Simulation summary

compound, system, method, remark, result
amorphous InGaZnO4, "In atom (with a share of the trapped electrons; neighbours O at 2.21, 2.25, 2.26 and 2.28 Å; nearest metal In at 2.83 Å; 1.59 Å from the defect) at an O vacancy holding one H (charge -1; as H on metal; the missing O was bonded to 3 In and 1 Ga; nearest metals In at 1.6 Å, In at 1.8 Å, In at 2.2 Å, Zn at 3.5 Å and Ga at 3.6 Å)", HSE06 on r2SCAN geometries, "such values missed their lab check, which had only other elements; a learned potential made the glass; metals trap two of the electrons, and in HSE06 such forms are almost never as stable as charge +1", quadrupole coupling C_Q of ¹¹⁵In -216 MHz; field-gradient asymmetry η 0.47
amorphous indium gallium zinc oxide with an atomic ratio of In:Ga:Zn = 3:1:2, "In atom (neighbours O at 2.07, 2.11, 2.11 and 2.16 Å; nearest metal Zn at 3.16 Å; 2.31 Å from the defect) at an O vacancy (charge +2; the missing O was bonded to 3 In and 1 Ga; nearest metals Ga at 2.2 Å, In at 2.3 Å, In at 2.4 Å, In at 2.5 Å and Zn at 3.2 Å)", HSE06 on r2SCAN geometries, "such values missed their lab check, which had only other elements; a learned potential made the glass", quadrupole coupling C_Q of ¹¹⁵In 408 MHz; field-gradient asymmetry η 0.67
amorphous indium gallium zinc oxide with an atomic ratio of In:Ga:Zn = 2:1:1, "In atom (with a share of the trapped electrons; neighbours O at 2.11, 2.17, 2.28, 2.40 and 2.44 Å; nearest metal Zn at 2.81 Å; 2.78 Å from the defect) at interstitial H (charge -1; as a hydroxyl; nearest metals Ga at 2.3 Å, Zn at 2.5 Å, In at 2.7 Å, In at 2.8 Å and Zn at 2.8 Å)", HSE06 on r2SCAN geometries, "such values missed their lab check, which had only other elements; a learned potential made the glass; it may ionize in a larger cell; metals trap two of the electrons, and in HSE06 such forms are almost never as stable as charge +1; includes a lasting rearrangement of the glass", quadrupole coupling C_Q of ¹¹⁵In -273 MHz; field-gradient asymmetry η 0.49
amorphous indium gallium zinc oxide with an atomic ratio of In:Ga:Zn = 1:2:1, "In atom (bonded to 7 O at 2.08 to 2.60 Å), defect-free quenched configuration #2", HSE06 on r2SCAN geometries, "such values missed their lab check, which had only other elements; a learned potential made the glass", quadrupole coupling C_Q of ¹¹⁵In 183 MHz
amorphous indium gallium zinc oxide with an atomic ratio of In:Ga:Zn = 1:3:2, "In atom (bonded to 5 O; 3.91 Å from the defect) at an O vacancy (charge 0; the missing O was bonded to 2 In, 1 Ga and 1 Zn; nearest metals In at 1.4 Å, Ga at 1.6 Å, In at 2.5 Å, Zn at 2.6 Å and Ga at 3.7 Å)", HSE06 on r2SCAN geometries, "such values missed their lab check, which had only other elements; a learned potential made the glass; the sign means little, as η is near 1", quadrupole coupling C_Q of ¹¹⁵In 277 MHz
amorphous In-Ga-Zn oxide (In:Ga:Zn = 2:1:2), "In atom (bonded to 5 O; 3.85 Å from the defect) at an O vacancy (charge +2; the missing O was bonded to 2 In, 1 Ga and 1 Zn; nearest metals Zn at 1.9 Å, Ga at 2.0 Å, In at 2.4 Å, In at 2.6 Å and Ga at 3.3 Å)", HSE06 on r2SCAN geometries, "such values missed their lab check, which had only other elements; a learned potential made the glass; the sign means little, as η is near 1", quadrupole coupling C_Q of ¹¹⁵In -155 MHz
amorphous indium gallium zinc oxide with an atomic ratio of In:Ga:Zn = 4:2:3, "In atom (bonded to 5 O and 1 H; to 5 O without the defect; 2.14 Å from the defect) at interstitial H (charge -1; as H on metal; nearest metals In at 1.8 Å, In at 2.1 Å, Zn at 2.5 Å, Ga at 2.5 Å and Zn at 3.2 Å)", HSE06 on r2SCAN geometries, "such values missed their lab check, which had only other elements; a learned potential made the glass; usually not the lowest form at this charge; the sign means little, as η is near 1", quadrupole coupling C_Q of ¹¹⁵In -275 MHz
amorphous indium gallium zinc oxide with an atomic ratio of In:Ga:Zn = 10:1:1, "In atom (bonded to 5 O; 3.11 Å from the defect) at interstitial H (charge -1; as H on metal; nearest metals In at 1.9 Å, In at 2.0 Å, Ga at 2.8 Å, Ga at 3.0 Å and In at 3.1 Å)", LAK on r2SCAN geometries, "such values missed their lab check, which had only other elements; a learned potential made the glass; usually not the lowest form at this charge", quadrupole coupling C_Q of ¹¹⁵In 141 MHz
amorphous In-Zn oxide (In:Zn = 1:1), "In atom (bonded to 5 O; 2.61 Å from the defect) at an O vacancy (charge +2; the missing O was bonded to 4 In; nearest metals In at 2.1 Å, In at 2.3 Å, In at 2.6 Å, In at 2.7 Å and Zn at 3.0 Å)", HSE06 on r2SCAN geometries, "such values missed their lab check, which had only other elements; a learned potential made the glass; includes a lasting rearrangement of the glass", quadrupole coupling C_Q of ¹¹⁵In 221 MHz
amorphous indium gallium zinc oxide with an atomic ratio of In:Ga:Zn = 3:2:1, "In atom (neighbours O at 2.14, 2.16, 2.16, 2.18 and 2.24 Å; nearest metal Ga at 3.12 Å; 2.05 Å from the defect) at an O vacancy (charge +2; the missing O was bonded to 2 In and 1 Ga; nearest metals In at 2.0 Å, In at 2.4 Å, Ga at 2.6 Å, Ga at 3.0 Å and Ga at 3.4 Å)", DFT-r2SCAN, "such values missed their lab check, which had only other elements; a learned potential made the glass", quadrupole coupling C_Q of ¹¹⁵In 191 MHz; field-gradient asymmetry η 0.43
amorphous In-Ga oxide (In:Ga = 1:1), "In atom (bonded to 5 O; 2.87 Å from the defect) at interstitial H (charge +1; as a hydroxyl; nearest metals Ga at 2.4 Å, In at 2.6 Å, In at 2.6 Å, In at 2.9 Å and In at 3.2 Å)", HSE06 on r2SCAN geometries, "such values missed their lab check, which had only other elements; a learned potential made the glass", quadrupole coupling C_Q of ¹¹⁵In -193 MHz
amorphous In-Ga oxide (In:Ga = 2:1), "In atom (bonded to 5 O at 2.11 to 2.24 Å), defect-free, quenched sample 2", HSE06 on r2SCAN geometries, "such values missed their lab check, which had only other elements; a learned potential made the glass; the sign means little, as η is near 1", quadrupole coupling C_Q of ¹¹⁵In -196 MHz
amorphous In2O3, "In atom (bonded to 7 O; 3.72 Å from the defect) at an O vacancy (charge 0; the missing O was bonded to 3 In; nearest metals In at 1.8 Å, In at 1.8 Å, In at 2.5 Å, In at 3.4 Å and In at 3.7 Å)", DFT-r2SCAN, "such values missed their lab check, which had only other elements; a learned potential made the glass", quadrupole coupling C_Q of ¹¹⁵In -86 MHz; field-gradient asymmetry η 0.56
amorphous In-Ga-O with In:Ga = 1:2, "In atom (bonded to 5 O; 2.75 Å from the defect) at interstitial H (charge -1; as H on metal; nearest metals Ga at 1.5 Å, Ga at 2.1 Å, In at 2.8 Å, Ga at 2.8 Å and In at 2.9 Å)", HSE06 on r2SCAN geometries, "such values missed their lab check, which had only other elements; a learned potential made the glass; usually not the lowest form at this charge", quadrupole coupling C_Q of ¹¹⁵In -141 MHz
amorphous In-Zn-O with In:Zn = 1:2, "In atom (bonded to 6 O at 2.08 to 2.37 Å), defect-free quenched configuration #2", HSE06 on r2SCAN geometries, "such values missed their lab check, which had only other elements; a learned potential made the glass", quadrupole coupling C_Q of ¹¹⁵In 268 MHz
amorphous indium gallium zinc oxide with an atomic ratio of In:Ga:Zn = 2:2:1, "In atom (bonded to 6 O at 2.04 to 2.50 Å), defect-free quenched configuration #8", r2SCAN with semicore states, "such values missed their lab check, which had only other elements; a learned potential made the glass", quadrupole coupling C_Q of ¹¹⁵In -322 MHz
amorphous In-Zn-O with In:Zn = 1:3, "In atom (bonded to 6 O; 3.89 Å from the defect) at an O vacancy (charge 0; the missing O was bonded to 2 In and 2 Zn; nearest metals Zn at 1.6 Å, In at 2.0 Å, Zn at 2.2 Å, In at 2.6 Å and Zn at 2.7 Å)", LAK on r2SCAN geometries, "such values missed their lab check, which had only other elements; a learned potential made the glass; it may ionize in a larger cell", quadrupole coupling C_Q of ¹¹⁵In 101 MHz
amorphous indium gallium zinc oxide with an atomic ratio of In:Ga:Zn = 4:1:1, "In atom (bonded to 5 O; 2.47 Å from the defect) at an O vacancy holding two H (charge +2; as one H on metal and a hydroxyl; the missing O was bonded to 3 In and 1 Zn; nearest metals Zn at 1.9 Å, In at 2.1 Å, In at 2.2 Å, In at 2.4 Å and In at 3.6 Å)", DFT-r2SCAN, "such values missed their lab check, which had only other elements; a learned potential made the glass; the sign means little, as η is near 1", quadrupole coupling C_Q of ¹¹⁵In -244 MHz; field-gradient asymmetry η 0.98
amorphous In-Ga-O with In:Ga = 3:1, "In atom (bonded to 6 O; 3.80 Å from the defect) at an O vacancy holding two H (charge 0; as two H on metals; the missing O was bonded to 3 In; nearest metals In at 1.9 Å, In at 2.1 Å, In at 2.1 Å, In at 3.7 Å and In at 3.7 Å)", LAK on r2SCAN geometries, "such values missed their lab check, which had only other elements; a learned potential made the glass", quadrupole coupling C_Q of ¹¹⁵In 200 MHz
amorphous In-Ga-Zn oxide (In:Ga:Zn = 2:1:3), "In atom (with a share of the trapped electrons; neighbours O at 2.09, 2.14, 2.26 and 2.62 Å; nearest metal Ga at 2.63 Å; 2.09 Å from the defect) at an O vacancy holding one H (charge -1; as H on metal; the missing O was bonded to 2 In, 1 Ga and 1 Zn; nearest metals In at 2.1 Å, Zn at 2.1 Å, Ga at 2.1 Å, In at 2.2 Å and Zn at 3.3 Å)", HSE06 on r2SCAN geometries, "such values missed their lab check, which had only other elements; a learned potential made the glass; metals trap two of the electrons, and in HSE06 such forms are almost never as stable as charge +1; includes a lasting rearrangement of the glass; the sign means little, as η is near 1", quadrupole coupling C_Q of ¹¹⁵In -336 MHz; field-gradient asymmetry η 0.95
amorphous In-Ga-Zn oxide (In:Ga:Zn = 1:1:2), "In atom (bonded to 4 O at 2.03 to 2.09 Å), defect-free, quenched sample 4", HSE06 on r2SCAN geometries, "such values missed their lab check, which had only other elements; a learned potential made the glass", quadrupole coupling C_Q of ¹¹⁵In 129 MHz
amorphous In-Zn-O with In:Zn = 5:1, "In atom (bonded to 6 O at 2.15 to 2.25 Å), defect-free quenched configuration #2", r2SCAN with semicore states, "such values missed their lab check, which had only other elements; a learned potential made the glass", quadrupole coupling C_Q of ¹¹⁵In 132 MHz
amorphous indium gallium zinc oxide with an atomic ratio of In:Ga:Zn = 1:3:6, "In atom (bonded to 6 O at 2.08 to 2.27 Å), defect-free quenched configuration #2", DFT-r2SCAN, "such values missed their lab check, which had only other elements; a learned potential made the glass", quadrupole coupling C_Q of ¹¹⁵In -201 MHz; field-gradient asymmetry η 0.51
amorphous In-Ga-Zn oxide (In:Ga:Zn = 5:1:3), "In atom (bonded to 6 O; 3.86 Å from the defect) at an O vacancy (charge +2; the missing O was bonded to 3 In; nearest metals In at 2.1 Å, In at 2.4 Å, In at 2.5 Å, Ga at 3.1 Å and Zn at 3.5 Å)", LAK on r2SCAN geometries, "such values missed their lab check, which had only other elements; a learned potential made the glass", quadrupole coupling C_Q of ¹¹⁵In 216 MHz